Simulation summary

[r2SCAN meta-GGA] Pt2PdSbTe (P2_1/m): mean distance from the Sb site to its 7 nearest neighbours = 2.771 Å
[r2SCAN+D3(BJ)] SbBN2 (P2_1/m): mean distance from the Sb site to its 7 nearest neighbours = 3.002 Å